{"compound": "surface step Co(CH2CHCH2)* + O* → Co(CH2CHCH)* + OH* on the (0001) face of cobalt", "method": "harmonic transition-state theory on RPBE//rev-vdW-DF2", "log10 of the forward rate coefficient in s⁻¹ per surface site at 200 °C, for unit coverages of the reactants": 2.3, "log10 of the forward rate coefficient in s⁻¹ per surface site at 300 °C, for unit coverages of the reactants": 4.2, "log10 of the forward rate coefficient in s⁻¹ per surface site at 400 °C, for unit coverages of the reactants": 5.5, "300 °C reverse rate constant per site at unit coverages, log10(k/s⁻¹)": 7.3}
{"compound": "the gas-phase dissociative ionization e⁻ + GaCl(NEtMe) → GaCl⁺ + NEtMe + 2 e⁻", "method": "ωB97M-V//ωB97X-D3(BJ)", "remark": "not checked against measurements", "thermodynamic threshold energy at 0 K [eV]": 10.65}
{"compound": "ordered Hf0.5Zr0.5O2", "space_group": "Cmmm", "system": "Si-on-O substitution (Si_{O}), Wyckoff 4g, CN = 1 (Hf) + 2 (Zr), ⟨d⟩ = 2.10 Å, best-case growth for incorporation, μ − μ(element) = -0.02 eV for Si and -4.64 eV for O", "method": "r2SCAN with HSE06 band edges", "remark": "the host itself is unstable; the chemical potentials are unsure; not checked against measurements", "E_form at the VBM (q = +4) [eV]": -10.90, "E_form at the VBM (q = +3) [eV]": -6.81, "E_form at the VBM (q = +2) [eV]": -2.58, "E_form at the VBM (q = +1) [eV]": 1.35, "E_form at the VBM (q = 0) [eV]": 5.38, "E_form at the VBM (q = -1) [eV]": 9.82}
{"compound": "reaction Ru(EtCp)(dmpd)* → Ru(dmpd)* + (EtCp)* on Ru(0001) precovered with 1.3 (EtCp) per nm²", "system": "1.59 nm² cell, dmpd: 2,4-dimethylpentadienyl", "method": "rev-vdW-DF2", "remark": "this method missed its lab check on clean surfaces' barriers; any barrier to entering the layer is left out; DFT didn't follow the whole path; the saddle is mainly another motion than the bond's breaking", "apparent activation barrier, referenced to the gas-phase reactant [eV]": -0.03}
{"compound": "clean Si(001)-2×1", "system": "band of the antisymmetric Si-H stretch of SiH2 bonded to Si (mixed with the Si-H stretch of SiH2 bonded to Ge and Si; one mode per cell) at the reacting site after the step Si2H6(g) → Si2H5* + H* (at the two atoms of one dimer (bare Si and bare Ge)), 2.4 nm² cell", "method": "rev-vdW-DF2", "remark": "the product may have lower forms", "harmonic normal-mode frequency [cm⁻¹]": 2147}
{"compound": "tetragonal (P42/nmc) phase of ZrO2 with cation-site La on 12.5% of cation sites and anion-site F on 6.25% of anion sites", "system": "stress-free, Zr28La4O60F4 SQS supercell, one configuration", "method": "DFT (LDA)", "remark": "the same calculation in r2SCAN+rVV10 missed its lab check; the tetragonal cell is distorted, and is tetragonal only on average", "tr(ε^S)/3 (static, relative)": 32.8, "smallest principal component of the clamped static dielectric tensor": 24.1, "second-largest principal static permittivity at constant strain": 35.0, "largest principal static dielectric constant at fixed strain": 39.3}
{"compound": "the aqueous cleavage of the Si-O bond of Si(CH2Cl)(OH)2-OSiH3 (a cluster model of a low-k film or a silane's monolayer) by HF2⁻", "system": "3 further explicit waters, etchant at 1 mol/L, associative path", "method": "PBE0-D3(BJ)/SMD//B3LYP-D4", "remark": "this method missed its lab check", "Gibbs free energy barrier at 25 °C (largest rise from the reactants or any preceding minimum) [kJ mol⁻¹]": 59.5, "log10(k_Eyring/s⁻¹) per bond at 25 °C with 1 mol/L etchant": 2.4}
{"compound": "amorphous In-Ga-Zn-O (In:Ga:Zn = 3:1:1)", "system": "O atom (bonded to 3 In; 2.47 Å from the defect) at an O vacancy holding two H (charge +2; as one H on metal and a hydroxyl; the missing O was bonded to 3 In; nearest metals In at 1.8 Å, In at 2.5 Å, In at 2.7 Å, Zn at 3.3 Å and In at 3.5 Å)", "method": "LAK on r2SCAN geometries", "remark": "such values missed their lab check; a learned potential made the glass", "electric quadrupole coupling constant C_Q of the O-17 nucleus [MHz]": 4.37}
{"compound": "gas-phase dissociative electron attachment e⁻ + GaCl(OEt) → GaCl + OEt⁻", "method": "r2SCAN-D4//ωB97X-D3(BJ)", "remark": "not checked against measurements", "thermodynamic threshold energy at 0 K [eV]": 0.00}
{"compound": "m-HfO2(-111) chlorinated to 9.2 Cl per nm²", "system": "reaction Hf(OCH3)2* + Cl* + CH3OH(g) → Hf(OCH3)3* + HCl(g) at a top Hf atom (originally bonded to 4 O and 3 Cl), surface area of 1.31 nm² per cell", "method": "ωB97M-V//r2SCAN+rVV10", "remark": "not checked against measurements; includes the strain of a crowded layer; may include a rearrangement of the surface", "reaction energy for uptake of the ligand [eV]": -0.10}
{"compound": "Al(CH3)2BrCl* + TiBr3* → Ti(CH3)Br3* + Al(CH3)BrCl* step on the (110) surface of Al3Ti with Al termination", "method": "harmonic transition-state theory on rev-vdW-DF2", "remark": "this method missed its lab check on barriers; the saddle is only one stage's, and another may be higher; DFT didn't follow the whole path", "300 °C reverse rate constant per site at unit coverages, log10(k/s⁻¹)": 0.1}
{"compound": "SiO2 (amorphous, dried, strained and exposed Si, free OH: 1.4/nm²)", "system": "O atom (in C2H5O; bonded to C, and to Si of the surface) of reacted Si(OEt)4 (split into C6H15O3Si (on O) and C2H5O (on Si)), 0.69 nm⁻² coverage", "method": "r2SCAN+rVV10", "remark": "one small patch, and a learned potential made the glass; the surface is metastable, as it has a lower form; other products may be lower", "r(O-C) [Å]": 1.43, "O–Si bond length to the surface [Å]": 1.62, "height above the topmost non-hydrogen atom of the adsorbate-free surface [Å]": 0.0}